Simulation summary

Formula & Space group & Functional & Mean distance from the Sr site to its 10 nearest neighbours [Å] \\
\hline
monoclinic SrSnCuSe3 & P2_1/m & DFT-r2SCAN & 3.300 \\